1. YAg2Al in Fm-3m: WC density of states within about 0.2 eV of the Fermi level 0.361 states/eV per atom, mean Fermi velocity 6.750 10⁵ m/s
2. monoclinic vanadium tetraphosphide in C2/m: rSCAN density of states within about 0.2 eV of the Fermi level 0.387 states/eV per atom
3. cubic Mo3V in Fm-3m: MS0 density of states within about 0.2 eV of the Fermi level 0.537 states/eV per atom, mean Fermi velocity 6.707 10⁵ m/s
4. trigonal copper(II) oxide in P3m1: optB88-vdW density of states within about 0.2 eV of the Fermi level 1.185 states/eV per atom
5. Cu4Sn in I4/m, -0.8% biaxial strain in the (001) plane: optB88-vdW density of states within about 0.2 eV of the Fermi level 0.263 states/eV per atom, energy relative to the unstrained cell 0.295 meV/atom, mean in-plane stress, positive in tension -0.758 GPa
6. Ag3AuInSn in P3m1, on the lattice of Pd3AuInSn: HSE06 hybrid DFT density of states within about 0.2 eV of the Fermi level 0.240 states/eV per atom
7. anti-CdI2-type dititanium monoxide, shear strain of +4.5% between the [11-20] and [1-100] directions: r2SCAN meta-GGA density of states within about 0.2 eV of the Fermi level 0.326 states/eV per atom, mean Fermi velocity 4.088 10⁵ m/s, energy relative to the unstrained cell 10.05 meV/atom, shear stress 5.856 GPa
8. rhombohedral ZrTiC2 in R-3m: GGA-PBEsol density of states within about 0.2 eV of the Fermi level 0.155 states/eV per atom, mean Fermi velocity 5.374 10⁵ m/s, Drude plasma energy (mean over directions) 3.383 eV, Drude plasma energy (in the basal plane) 3.294 eV, Drude plasma energy (along c) 3.555 eV, resistivity times mean free path, ρλ (mean over directions) 27.46 10⁻¹⁶ Ω m²
9. hexagonal SnZr4C2As in P-6m2: WC (remark: doubtful: the average over energy may be far from the value at the Fermi level itself, and can even change the other way) density of states within about 0.2 eV of the Fermi level 0.307 states/eV per atom
10. monoclinic SnLa4Ge3 in Cm, (010) plane strained biaxially by -3%: GGA-PBEsol density of states within about 0.2 eV of the Fermi level 0.979 states/eV per atom, energy relative to the unstrained cell 22.11 meV/atom, mean in-plane stress, positive in tension -4.258 GPa
11. rhombohedral VBaO2 in R-3m: r2SCAN meta-GGA (remark: not the ground state) density of states within about 0.2 eV of the Fermi level 1.019 states/eV per atom, mean Fermi velocity 0.661 10⁵ m/s, spin polarisation near the Fermi level 88.98 %, largest spin moment on one atom 2.261 μB
12. Ga2NSb in Cm: r2SCAN+SOC density of states within about 0.2 eV of the Fermi level 0.177 states/eV per atom
13. Y2CuGa3 in Cm: GGA-PBEsol density of states within about 0.2 eV of the Fermi level 0.639 states/eV per atom, shear modulus (Hill average) 57.94 GPa, Young's modulus (Hill average) 141.8 GPa, Drude plasma energy (mean over directions) 3.386 eV, resistivity times mean free path, ρλ (mean over directions) 16.93 10⁻¹⁶ Ω m², Poisson's ratio (Hill average) 0.224
14. CaMgPd2Ge2 in P-3m1: r2SCAN meta-GGA density of states within about 0.2 eV of the Fermi level 0.410 states/eV per atom, Drude plasma energy (mean over directions) 5.602 eV, Drude plasma energy (in the basal plane) 6.537 eV, Drude plasma energy (along c) 2.949 eV, resistivity times mean free path, ρλ (mean over directions) 11.97 10⁻¹⁶ Ω m², resistivity times mean free path, ρλ (in the basal plane) 9.192 10⁻¹⁶ Ω m²
15. TiNbCN in P21/m: WC density of states within about 0.2 eV of the Fermi level 0.332 states/eV per atom
16. tetragonal Cu3Ag5 in P4/mmm: HSE06 hybrid DFT density of states within about 0.2 eV of the Fermi level 0.239 states/eV per atom